{"compound": "luzonite Ga3AlAs4", "space_group": "P-43m", "system": "substitutional Sb impurity at the Ga site (Sb(Ga)), chemically ordered alloy", "method": "HSE", "nearest-neighbour distance dNN of Sb (neighbour: As), charge +2 [angstrom]": 2.59, "off-center displacement of Sb (charge state +2) [angstrom]": 0.00}